According to DD-PBE0 on HSE06 geometries, a phosphorus-for-silicon substitution adjacent to a carbon-for-oxygen substitution in α-quartz SiO₂ (P3₂21, no. 154) (charge +1, spin 1, about C1 symmetry, nucleus: O with 1 P at 1.53 Å and 1 Si at 1.68 Å, 2.66 Å from the atom with the most spin) has a ¹⁷O A_iso of -9.88 MHz, an anisotropic ¹⁷O hyperfine coupling constant b (A∥ = a + 2b) of -3.82 MHz, a ¹⁷O quadrupole coupling constant of -7.36 MHz and a spin density integrated over the atom's Voronoi cell of 0.048 electrons.
At the DD-PBE0 on HSE06 geometries level, P on Hf's site in monoclinic HfO2 (P21/c) (charge 0, spin 1/2, about C1 symmetry, nucleus: O with 1 P at 1.57 Å and 2 Hf at 2.22 to 2.26 Å, 1.57 Å from the atom with the most spin) (remark: this charge is never the stable one) shows a ¹⁷O A_iso of -36.8 MHz, an anisotropic ¹⁷O hyperfine coupling constant b (A∥ = a + 2b) of -16.7 MHz, a ¹⁷O quadrupole coupling constant of -5.70 MHz and a spin density integrated over the atom's Voronoi cell of 0.089 electrons.
At the r2SCAN on HSE06 geometries level, a chromium-for-aluminum substitution in sapphire (Al₂O₃) (charge 0, spin 3/2, about C3 symmetry, nucleus: O with 3 Al at 1.84 to 1.96 Å and 1 Cr at 1.94 Å, 1.94 Å from the atom with the most spin, mean of 3 alike) (remark: in a test radical the isotropic part was over 25% off the all-electron value) shows a ¹⁷O A_iso of -0.15 MHz and an anisotropic ¹⁷O hyperfine coupling constant b (A∥ = a + 2b) of 1.43 MHz.